Simulation summary

r²SCAN+U predicts that Cu₃Mo₂O₁₀H₂ (space group P-1, #2) has a ρ of 4.36 g/cc and a formation energy with respect to competing phases of 0 meV atom⁻¹. As measured, Cu3Mo2O10H2 (lindgrenite, P21/c) has a density of 4.26 g/cm³ (single crystal, measured specific gravity).

r²SCAN+U gives Sr2NiTeO6 (space group P21/c) a B0 of 142 GPa.

r2SCAN meta-GGA gives MnBa₂₄Si₇O₄₀ (110) (space group I-4m2, #119) a surface formation energy of 0.79 J/m2.

HSE06 with spin-orbit coupling where it matters, at 300 K gives SnZnCu₂SeS₃ (space group P1, #1) a hole density-of-states effective mass (HSE06) of 0.95 m₀.

r²SCAN+rVV10 predicts that ZnMg₃S₄ (110) (space group Pmn2₁, #31) has a surface formation energy of 0.70 J/m2.

r2SCAN meta-GGA gives ScBiO₄ (space group P2/c, #13) a calculated minimum vertical gap between the valence and conduction bands of 1.61 eV.

r2SCAN meta-GGA gives Sr₆P₃N (21-34) (space group R-3, #148) a surface formation energy of 0.65 J/m2.

r²SCAN+U predicts that CrDyO₄ zircon (remark: 4f levels left out) has a calculated minimum vertical gap between the valence and conduction bands of 0.62 eV.

RPBE gives ZnCoZr (010) (space group Imma, #74) (slab: large) a ΔE_H (RPBE) of -0.89 eV.

a search for hops corrected in HSE06 (with a learned potential, which alone relaxed some or all structures) gives olivine FePO4 (space group Pnma) (ion: H, by: interstitial, directions: 3) a HSE06 hydrogen interstitial migration energy for three-dimensional diffusion of 0.99 eV.

r2SCAN meta-GGA gives LiCeCu2As2 (space group P-3m1) a mean atomic volume of 17.3 Å³ per atom.

r²SCAN+rVV10 gives InZnAsTe (space group Pmn2₁, #31) a calculated minimum vertical gap between the valence and conduction bands of 0.85 eV.

HSE06 hybrid DFT predicts that stannite CuZn2InS4 (space group I-42m) has a calculated minimum vertical gap between the valence and conduction bands of 2.05 eV and a calculated band gap with SOC of 2.05 eV.

RPBE predicts that Sn₃Pd₅Sr (113) (space group Cmcm, #63) has a surface formation energy of 0.70 J/m2.

the study of a defect (r²SCAN, against HSE06's band edges, with one trapped carrier's self-interaction removed) gives In on the Sn site (In_Sn) in SnAl₂O₅ (space group Cmcm, #63) an E_form (mid-gap Fermi level, growth conditions favoring the defect) of 0.72 eV.

r2SCAN meta-GGA gives Al₃Ca₂Si (20-21) (space group P6/mmm, #191) a surface formation energy of 0.92 J/m2.

r2SCAN meta-GGA predicts that the (001) surface of HfMoNi6 (space group Pmm2) (remark: on the second side of (001), next to Hf and Ni) has an EFS(H₂ dissociation, adjacent fragments, r²SCAN) of -1.45 eV.

r2SCAN meta-GGA gives RuCd₁₆Hg₁₅O₁₆Se₁₆ (space group P1, #1) a B0 of 56 GPa.

r2SCAN meta-GGA gives IrMg₂CuO₆ (space group P2₁/c, #14) a shear modulus G of 62 GPa and a Young's modulus of 161 GPa.

HSE06 hybrid DFT predicts that SnHgAg₂Te₂S₂ (space group C2, #5) has a calculated minimum vertical gap between the valence and conduction bands of 0.75 eV and a calculated band gap with SOC of 0.63 eV.

r2SCAN meta-GGA gives Be₂Ni₃Fe (space group P4/mmm, #123) a total magnetic moment per atom of 0.61 μB per atom.

HSE06 hybrid DFT gives Bi₃O₄Cl (space group C2/c, #15) a calculated electronic band gap of 3.61 eV. In the lab, it shows an optical gap of 2.79 eV (powder, indirect).

r²SCAN+rVV10 predicts that a neutral Se vacancy (V_Se) in HfLi₂Se₃ (space group C2/m, #12) (Se-rich chemical potentials) has a ΔEf of 4.26 eV.

r2SCAN meta-GGA gives NaSi2N3 (space group Cmc21) a heat of formation of -1.22 eV/atom.

r²SCAN+D4 gives Nb₄Bi₅AgO₁₈ (space group Cm, #8) a heat of formation of -2.14 eV/atom.

r2SCAN meta-GGA predicts that SrLaAuSi3 (space group Fmmm) has a B0 of 83 GPa.

r2SCAN meta-GGA gives Ti₂₇C₂₇H (space group P3m1, #156) (nonmagnetic calculation) a ρ of 4.89 g/cc, an E_coh of 7.03 eV/atom and a N(EF) of 0.131 per eV per atom.

r2SCAN meta-GGA predicts that IrLaO₄ (110) (space group P2₁/c, #14) has a surface formation energy of 1.13 J/m2.

r2SCAN meta-GGA predicts that AuSc₃N (101) (space group Imma, #74) has a surface formation energy of 1.54 J/m2.

HSE06+D3 gives Ag₂GeSe₂S (space group Cmc2₁, #36) a calculated electronic band gap of 1.18 eV.

r2SCAN meta-GGA gives RuZr₆Sb₂ (space group P-62m, #189) a total magnetic moment per atom of 0.00 μB per atom.

r2SCAN meta-GGA predicts that IrNd₂ (space group Pnma, #62) has a B0 of 68 GPa.